Computed values

At the DFT-r2SCAN level, Ta2Co3Al3 [P4mm] shows a formation energy of -0.19 eV per atom. According to MACE-MPA-0 (machine-learned potential), Cu3Ge [Pm-3m] (under +1.5% shear between [001] and [110]) has an energy relative to the unstrained cell of 0.327 meV/atom and a shear stress of 0.543 GPa. According to DFT-PBEsol, Al6Eu2CaGe6 [P-31m] ((0001) biaxial strain, ε = -4.5%) has a strain normal to the (0001) plane of 3.225 %. At the DFT-PBEsol level, Co2PdRu2Mn [P4mm] (fixed MnFe2PdCo2 cell) shows a density of states within about 0.2 eV of the Fermi level of 1.301 states/eV per atom, a spin polarisation near the Fermi level of -12.58 %, a largest spin moment on one atom of 3.048 μB, a magnetocrystalline anisotropy (positive for an easy axis) of -0.067 meV/atom, a magnetocrystalline anisotropy per volume (positive for an easy axis) of -0.898 MJ/m³ and an orbital moment of the most magnetic element of 0.019 μB. According to TM, GaAu2PtSc4 [R-3m] (remark: doubtful: it includes the strain energy of another functional's geometry) has a formation energy of -0.81 eV per atom. According to PBEsol+U, AgPt4Eu [F-43m] (remark: not the ground state) has a volume of 17.8 Å³ per atom. According to DFT-HSE06, As2Ge3S3Te3 [R3m] has a theoretical band gap of 0.00 eV. At the GLLB-SC level, Ga2TeSe4 [I4/m] (+2% [001] uniaxial strain, lateral dimensions fixed) shows a hole mass (harmonic mean over directions) of 1.466 m_e. According to PET-OMat-S (machine-learned potential), Ni5Co5Fe2 [C2/m] ((010) biaxial strain, ε = -1%) has an energy relative to the unstrained cell of 1.621 meV/atom and a mean in-plane stress, positive in tension of -2.477 GPa. At the DFT-PBEsol level, Ni7Rh [Fm-3m] ((001) biaxial strain, ε = -0.8%) shows a net magnetic moment of 0.65 μB per atom. At the DFT-PBEsol level, Sn2In3Cu4Sb [P3m1] shows a formation energy of -0.01 eV per atom. According to PET-MAD-S 1.6 (machine-learned potential), SnGa4Se8 [R3m] has an elastic constant C11 of 79.20 GPa, an elastic constant C12 of 48.45 GPa, an elastic constant C13 of 26.90 GPa, an elastic constant C33 of 102.1 GPa and an elastic constant C44 of 2.01 GPa. According to DFT-PBEsol, La4CoRh5Sn4 [Pm] has a formation energy of -0.61 eV per atom. At the DFT-PBEsol level, a free-standing 2D crystal of SnS2 (-2.4% equibiaxial in-plane strain) (remark: without LO-TO splitting) shows a highest zone-center phonon frequency of 374 cm⁻¹. According to SCAN+rVV10, AgCu [R-3m] (+0.75% uniaxial strain along [0001]) has a theoretical band gap of 0.00 eV. At the DFT-HSE06 level, FeMnCsCl6 [P-31c] (remark: not the ground state) shows a net magnetic moment of 1.11 μB per atom. At the SevenNet-l3i5 (machine-learned potential) level, BiAgCuF8 [Cm] (-0.75% [100] uniaxial strain) shows a volume of 15.4 Å³ per atom. At the SCAN level, AlScO3 [R-3] shows a theoretical band gap of 5.12 eV. At the DFT (LDA) level, SiTe2 [Pa-3] (remark: doubtful: it includes the strain energy of another functional's geometry) shows an energy relative to the octahedral (1T) structure of 120.0 meV/atom. According to DFT-PBEsol, Al3InSb2As2 [R3m] has a volume of 27.3 Å³ per atom. At the DFT-PBEsol level, CoRhMo2 [P4/mmm] shows a density of states within about 0.2 eV of the Fermi level of 0.567 states/eV per atom, a mean Fermi velocity of 5.846 10⁵ m/s, a shear modulus (Hill average) of 145.2 GPa, a Young's modulus (Hill average) of 373.1 GPa, an elastic constant C11 of 394.9 GPa and an elastic constant C12 of 265.7 GPa. According to DFT-r2SCAN, Ru3CoCu6Al2 [Cm] (+3% uniaxial strain along [010]) has a theoretical band gap of 0.00 eV. At the HSEsol level, Sn3Pb5 [P4/mmm] shows a volume of 28.5 Å³ per atom. According to DFT-r2SCAN, PtCo4V2GeSi4 [I4mm] has a density of states within about 0.4 eV of the Fermi level of 0.411 states/eV per atom, a spin polarisation near the Fermi level of 21.80 % and a largest spin moment on one atom of 0.713 μB.